{"formula": "hydroxylated (101) face of α-cristobalite SiO2 with 4.9 OH nm⁻² present as single silanols", "case": "band of the O-H stretch of weakly hydrogen-bonded OH bonded to Si (one mode per cell) at the reacting site before the step O-SiMe3* + ZnEt2 → O-ZnEt* + SiMe3Et (earlier: SiMe3(NMe2) binds at O-H and loses NMe2 as HNMe2), 1.6 nm² cell", "xc": "r2SCAN+rVV10", "mean length of the bonds involved in the stretch [Å]": 0.964, "bond-parallel Cartesian force constant k∥ between the two bonded atoms [eV/Å²]": 48.9, "hydrogen-bonding distance r(H···O) [Å]": 2.42}